{"compound": "SrAu3Ag2", "space_group": "P6/mmm", "method": "hybrid DFT (HSE06)", "near-Fermi-level density of states (DOS, window half-width ≈ 0.4 eV) [states/eV per atom]": 0.340}
{"compound": "rhombohedral barium titanate", "system": "Cr_Ti, 1 in 9", "method": "DFT (r2SCAN)", "M_tot per cell [μ_B]": 2, "maximum local spin moment [μ_B]": 1.786}